crystal	symmetry	method	remark	net moment [μB/atom]
MoRbS₂	C2/c	r2SCAN+rVV10	-	0.00
AsCsZn	P6̄m2	r2SCAN+rVV10	-	0.00
CdCu₂S₄Si	I4̄2m	HSEsol	-	0.00
BeFe₂Ga	I4/mmm	r2SCAN	-	0.00
Cl₃CuOTc	Pmmn	r2SCAN+rVV10	the magnetic order is undecided	0.00
Mn₂SbTeTl	P4/nmm	r2SCAN	-	0.00
Cs2PbPdCl6	Fm-3m	r2SCAN+rVV10	-	0.00
BaCaS₄Sn	I4̄	PBE	-	0.00
anticotunnite sodium monosulfide	-	r2SCAN	-	0.00
Co₃La₄O₁₀	I4/mmm	r2SCAN+U	the magnetic order is undecided	0.18
AlBe₄Ti	F4̄3m	r2SCAN	-	0.21
dipotassium triselenide	P2₁2₁2	r2SCAN	-	0.00
Mn₂O₇Sr₃	I4/mmm	r2SCAN+rVV10	-	0.00
Br₂Ca₃S₂	I4/mmm	vdW-DF-cx	-	0.00
Ga₂Mg₃Ni₂O₈	C2/m	r2SCAN+U	-	0.00
indium monoantimonide	Cmcm	r2SCAN	-	0.00